Calculated properties

When HfZrSiP (P-6m2) is calculated with rSCAN, the mean density of states in a window of roughly ±0.2 eV centred on E_F is 0.596 states/eV per atom.
We ran OFR2 on K5Br4I (C2/m) (on the lattice of Tl5Br4I) and found that its computed E_gap is 4.08 eV.